{"compound": "Ba1 Sn5 Te6", "space_group": "C2/m", "method": "r²SCAN+SOC", "remark": "doubtful: it includes the strain energy of another functional's geometry", "E_f [eV atom⁻¹]": -0.52}
{"compound": "CsPbCl2Br", "space_group": "P4/mbm", "method": "DFT (PBEsol)", "E_f [eV atom⁻¹]": -1.52}
{"compound": "Cu2 In1 Si1", "space_group": "P2_1/m", "method": "MACE-MPA-0 (machine-learned potential)", "E_f [eV atom⁻¹]": 0.04}
{"compound": "Sc5 Si2 Te2", "space_group": "Cmce", "method": "hybrid DFT (HSE06)", "remark": "doubtful: it includes the strain energy of another functional's geometry", "E_f [eV atom⁻¹]": -1.07}
{"compound": "Ca1 Cl1 S1 Tl1", "space_group": "R3m", "method": "hybrid DFT (HSE06)", "remark": "doubtful: it includes the strain energy of another functional's geometry", "E_f [eV atom⁻¹]": -1.67}
{"compound": "Ga3 In1 O2 Y8", "space_group": "Pm", "method": "DFT (PBEsol)", "E_f [eV atom⁻¹]": -1.22}
{"compound": "Au3 Sn2 Sr1", "space_group": "C2/m", "method": "DFT (PBEsol)", "E_f [eV atom⁻¹]": -0.49}
{"compound": "In1 S6 Sb3", "space_group": "P2_1/m", "method": "MS0", "remark": "doubtful: it includes the strain energy of another functional's geometry", "E_f [eV atom⁻¹]": -0.23}
{"compound": "AgAlSiSe4", "space_group": "I-4", "method": "r²SCAN+D3(BJ)", "remark": "doubtful: it includes the strain energy of another functional's geometry", "E_f [eV atom⁻¹]": -0.62}
{"compound": "rhombohedral lanthanum gallium oxide", "method": "DFT (PBEsol)", "E_f [eV atom⁻¹]": -2.81}
{"compound": "Ag1 Cl2 F4 Fr1 Sn1", "space_group": "C2", "method": "r²SCAN+SOC", "E_f [eV atom⁻¹]": -2.12}
{"compound": "Fe1 Mn1 Pt1 Ti1", "space_group": "F-43m", "method": "PET-OMat-S (machine-learned potential)", "E_f [eV atom⁻¹]": -0.42}
{"compound": "Al1 Ga1 Ni3 Zn2", "space_group": "C2/m", "method": "DFT (r2SCAN)", "E_f [eV atom⁻¹]": -0.33}
{"compound": "BaAlGaSe4", "space_group": "Ama2", "method": "PET-MAD-S 1.6 (machine-learned potential)", "E_f [eV atom⁻¹]": -1.42}
{"compound": "VMo", "space_group": "Pmmn", "method": "PET-OMat-S (machine-learned potential)", "E_f [eV atom⁻¹]": -0.09}
{"compound": "In1 S1 Te1", "space_group": "Cmcm", "method": "SevenNet-0 (machine-learned potential)", "remark": "doubtful: it relaxed to a cell whose proportions differ from the given one's by over 8%", "E_f [eV atom⁻¹]": -0.41}